[r2SCAN on r2SCAN+rVV10 geometries] GeS₂ (amorphous), one Ne atom, at one cell's lowest site, centred 3.21 Å from the nearest atom of the undisturbed glass, closest contact Ne to S 3.21 Å (remark: not checked against measurements; a learned potential made the glass): solution energy (from the free gas, negative if bound) = -0.04 eV
[HSE06 on r2SCAN geometries] interstitial Ni in organosilicate glass (SiCOH) where methyl groups number one-third of the Si atoms, charge +2, Fermi level at mid-gap, mean over cells' lowest sites (remark: not checked against measurements; the glass is a bond-switching model): solution energy (against a free Ni atom) = -0.03 eV
[r2SCAN+rVV10 on r2SCAN geometries] Rh_i in amorphous Si₂N₂O, charge +1, Fermi level at mid-gap, mean over cells' lowest sites (remark: not checked against measurements; a learned potential made the glass; the guest binds to a flaw of the glass in some cells): solution energy (against bulk Rh) = 2.98 eV, solution energy (against a free Rh atom) = -2.81 eV
[DFT-r2SCAN] molybdenum mononitride (Pnma, #62), Y-on-Mo substitution, rich limits set by the pure elements or spontaneous vacancies, ignoring other compounds (remark: not checked against measurements; the perfect host can distort, which makes this less sure): solution energy (Mo-rich, Y from bulk Y) = -0.86 eV, solution energy (N-rich, Y from bulk Y) = -1.88 eV
[r2SCAN+rVV10] amorphous TiO2, one triplet O2 molecule, at one cell's lowest site, centred 1.81 Å from the nearest atom of the undisturbed glass, closest contact O to O 2.44 Å (remark: not checked against measurements; a learned potential made the glass; bonds of the glass change; the search can miss sites where the gas takes an electron or reacts): solution energy (from the free gas, negative if bound) = 0.50 eV, zero-point correction to the solution energy = 0.05 eV
[r2SCAN+rVV10 on rescaled r2SCAN geometries] aluminum (Fm3̄m, #225), P–vacancy complex, P next to 12 Al, including the vacancy's formation, P taken from P2 gas (remark: not checked against measurements): solution energy (without zero-point energy) = -0.46 eV, solution energy (with zero-point energy from r2SCAN) = -0.48 eV
[RPBE on r2SCAN geometries] Ti₂AlN (titanium aluminum nitride) (P6₃/mmc, #194), Ga-on-N substitution (remark: not checked against measurements): solution energy (against bulk Ga and N2) = 6.32 eV
[RPBE on rescaled r2SCAN geometries] TaB2 (P6/mmm), interstitial Cl, most stable site, Cl next to 1 B, Cl taken from HCl with release of H2 (remark: not checked against measurements; the real crystal is probably full of vacancies, unlike this ideal one; the small cell strains the interstitial, raising its energy): solution energy (without zero-point energy) = 11.97 eV, solution energy (with zero-point energy from r2SCAN) = 12.01 eV
[RPBE on r2SCAN geometries] divanadium nitride (P3̄1m, #162), Be-on-N substitution, the lowest of the inequivalent sites, rich limits set by the pure elements or spontaneous vacancies, ignoring other compounds (remark: not checked against measurements): solution energy (V-rich, Be from bulk Be) = 1.42 eV, solution energy (N-rich, Be from bulk Be) = 3.96 eV
[r2SCAN+rVV10 on rescaled r2SCAN geometries] tungsten mononitride (Pm3̄m, #221), Ar in an interstitial position, most stable site, Ar takes a site of N and pushes that atom out, Ar next to 4 W and 9 N, host N displaced off the lattice sites, Ar taken from Ar gas (remark: not checked against measurements; the lowest interstitial has a host atom off its site, which may take a high barrier to reach; in the undisturbed crystal it would dissolve less, bind to vacancies much more strongly and perhaps move faster; the small cell strains the interstitial, raising its energy): solution energy (without zero-point energy) = 9.02 eV, solution energy (with zero-point energy from r2SCAN) = 9.07 eV
[RPBE on r2SCAN geometries] dimolybdenum carbide (Pbcn, #60), Sb-on-Mo substitution (remark: not checked against measurements): solution energy (against bulk Sb and bulk Mo) = 4.00 eV
[DFT-r2SCAN] titanium nitride (Fm3̄m, #225), Y-on-Ti substitution, rich limits set by the pure elements or spontaneous vacancies, ignoring other compounds (remark: not checked against measurements): solution energy (Ti-rich, Y from bulk Y) = 0.68 eV, solution energy (N-rich, Y from bulk Y) = -1.54 eV
[HSE06 on r2SCAN geometries] Ru_i in amorphous Ge₂As₃Se₅, charge +2, Fermi level at mid-gap, mean over cells' lowest sites (remark: not checked against measurements; a learned potential made the glass; the guest binds to a flaw of the glass in some cells; the glass settled further in some cells): solution energy (against a free Ru atom) = -4.59 eV
[DFT-r2SCAN] niobium nitride (P6̄m2, #187), Hf-on-Nb substitution (remark: not checked against measurements): solution energy (against bulk Hf and bulk Nb) = -0.35 eV
[DFT-r2SCAN] Ga_i in amorphous Ta₂N, relaxed from the largest voids, mean over sites (remark: not checked against measurements; a learned potential made the glass): solution energy (against bulk Ga) = -0.19 eV
[DFT-r2SCAN] titanium diboride (P6/mmm, #191), Pt in an interstitial position (remark: not checked against measurements; may not be converged with the cell's size; it pushes an atom of B off its site): solution energy (against bulk Pt) = 9.70 eV
[HSE06 on r2SCAN geometries] Ta_i in amorphous Al₂O₃, charge +4, Fermi level at mid-gap, mean over cells' lowest sites (remark: not checked against measurements; a learned potential made the glass): solution energy (against a free Ta atom) = -7.01 eV
[DFT-r2SCAN] Ta₅N₆ (tantalum nitride) (P6₃/mcm, #193), Ru-on-Ta substitution, the lowest of the inequivalent sites (remark: not checked against measurements; the ideal crystal is unstable in this method): solution energy (against bulk Ru and bulk Ta) = 2.47 eV
[PBEsol on r2SCAN geometries] zirconium (P6₃/mmc, #194), Sn on a lattice site (remark: not checked against measurements): solution energy (against bulk Sn) = -1.39 eV
[DFT-r2SCAN] intermetallic Mo₃Al (Pm3̄n, #223), Zn-on-Mo substitution (remark: not checked against measurements): solution energy (against bulk Zn and bulk Mo) = 1.64 eV
[RPBE on r2SCAN geometries] Zr_i in amorphous Ta₅₀Si₂₀N₃₀, relaxed from the largest voids, mean over sites (remark: not checked against measurements; a learned potential made the glass): solution energy (against bulk Zr) = -0.49 eV
[RPBE on r2SCAN geometries] ZrB2 (P6/mmm), Os on B's site, rich limits set by the pure elements or spontaneous vacancies, ignoring other compounds (remark: not checked against measurements; may not be converged with the cell's size): solution energy (Zr-rich, Os from bulk Os) = 4.76 eV, solution energy (B-rich, Os from bulk Os) = 6.26 eV
[PBEsol on rescaled r2SCAN geometries] Ta₄N₅ (tantalum nitride) (I4/m, #87), C bound to the N vacancy, the lowest of the inequivalent N sites, C next to 5 Ta, including the vacancy's formation, C taken from diamond, removed N referred to the pure element (remark: not checked against measurements): solution energy (without zero-point energy) = 1.75 eV
[DFT-r2SCAN] RuSi (Pm-3m), Ge on Si's site, rich limits set by the pure elements or spontaneous vacancies, ignoring other compounds (remark: not checked against measurements): solution energy (Ru-rich, Ge from bulk Ge) = 0.73 eV, solution energy (Si-rich, Ge from bulk Ge) = 1.00 eV
[r2SCAN+rVV10 on rescaled r2SCAN geometries] Ta2AlC (P63/mmc), N trapped at a vacancy of Ta, N next to 3 Al and 1 Ta, including the vacancy's formation, N taken from N2 gas, removed Ta referred to the pure element (remark: not checked against measurements; a site further from the vacancy may bind it more): solution energy (without zero-point energy) = 2.46 eV, solution energy (with zero-point energy from r2SCAN) = 2.50 eV
[PBEsol on rescaled r2SCAN geometries] platinum dialuminide (Fm3̄m, #225), C in an interstitial position, most stable site, C taken from CH4 with release of H2 (remark: not checked against measurements; the lowest interstitial has a host atom off its site, which may take a high barrier to reach; in the undisturbed crystal it would dissolve less, bind to vacancies more strongly and perhaps move faster): solution energy (without zero-point energy) = 3.46 eV, solution energy (with zero-point energy from r2SCAN) = 2.88 eV
[HSE06 on r2SCAN geometries] Ge_i in amorphous La₂O₃, charge +2, Fermi level at mid-gap, mean over cells' lowest sites (remark: not checked against measurements; a learned potential made the glass; the glass settled further in some cells; this method may prefer other sites): solution energy (against a free Ge atom) = -4.89 eV
[RPBE on r2SCAN geometries] molybdenum monocarbide (P6̄m2, #187), Ti-on-Mo substitution (remark: not checked against measurements): solution energy (against bulk Ti and bulk Mo) = 0.07 eV
[r2SCAN+rVV10 on r2SCAN geometries] Rh_i in amorphous Si₄O₅N₂, charge -1, Fermi level at mid-gap, mean over cells' lowest sites (remark: not checked against measurements; a learned potential made the glass): solution energy (against bulk Rh) = 2.24 eV, solution energy (against a free Rh atom) = -3.55 eV
[optB86b-vdW on r2SCAN geometries] nickel monosilicide (Pnma, #62), Sb in an interstitial position (remark: not checked against measurements; it pushes an atom of Si off its site): solution energy (against bulk Sb) = 4.57 eV
[DFT-r2SCAN] tungsten (Im3̄m, #229), K on a lattice site (remark: not checked against measurements): solution energy (against bulk K) = 7.89 eV
[optB86b-vdW on r2SCAN geometries] tantalum (Im3̄m, #229), Hf on a lattice site (remark: not checked against measurements): solution energy (against bulk Hf) = 0.40 eV